Calculated properties

Compound; System; Method; Remark; Electric quadrupole coupling constant C_Q of the O-17 nucleus [MHz]
non-crystalline InGaZnO₄; "O atom (bonded to 1 In, 1 Ga and 2 Zn; 2.71 Å from the defect) at interstitial H (charge -1; as H on metal; nearest metals Zn at 1.7 Å, In at 1.9 Å, Zn at 2.7 Å, In at 2.9 Å and Ga at 3.3 Å)"; HSE06 on r²SCAN geometries; "such values missed their lab check; a learned potential made the glass; usually not the lowest form at this charge; includes a lasting rearrangement of the glass"; 2.47